With rev-vdW-DF2 with spin-orbit coupling, we obtain for a 5-layer stack of WS2 in AbA BaB AcA BaB AbA stacking (sites lettered from the bottom, anions in capitals) (remark: not checked against measurements) a ⟨φ⟩_2 − ⟨φ⟩_1 (layer averages of the electrostatic potential at the atoms, numbered from the lowest layer) of 8.3 mV, a ⟨φ⟩_3 − ⟨φ⟩_2 (layer averages of the electrostatic potential at the atoms, numbered from the lowest layer) of -58.9 mV, a ⟨φ⟩_4 − ⟨φ⟩_3 (layer averages of the electrostatic potential at the atoms, numbered from the lowest layer) of 58.9 mV and a ⟨φ⟩_5 − ⟨φ⟩_4 (layer averages of the electrostatic potential at the atoms, numbered from the lowest layer) of -8.3 mV.
With DFT (LDA), we obtain for a 4-monolayer-thick WSe₂ film stacked AbA/BcB/AbA/BcB from bottom to top (stacking listed bottom to top, anions in uppercase) (remark: not checked against measurements) a ⟨φ⟩_2 − ⟨φ⟩_1 (layer averages of the electrostatic potential at the atoms, numbered from the lowest layer) of -49.3 mV, a ⟨φ⟩_3 − ⟨φ⟩_2 (layer averages of the electrostatic potential at the atoms, numbered from the lowest layer) of 60.7 mV and a ⟨φ⟩_4 − ⟨φ⟩_3 (layer averages of the electrostatic potential at the atoms, numbered from the lowest layer) of -76.0 mV.
Calculations on a 5-layer stack of MoS2 in AbA CaC AcA CaC AcA stacking (stacking listed bottom to top, anions in uppercase) with rev-vdW-DF2 with spin-orbit coupling (remark: not checked against measurements) yield a ⟨φ⟩_2 − ⟨φ⟩_1 (layer averages of the electrostatic potential at the atoms, numbered from the lowest layer) of 69.8 mV, a ⟨φ⟩_3 − ⟨φ⟩_2 (layer averages of the electrostatic potential at the atoms, numbered from the lowest layer) of -0.2 mV, a ⟨φ⟩_4 − ⟨φ⟩_3 (layer averages of the electrostatic potential at the atoms, numbered from the lowest layer) of -0.1 mV and a ⟨φ⟩_5 − ⟨φ⟩_4 (layer averages of the electrostatic potential at the atoms, numbered from the lowest layer) of -8.7 mV.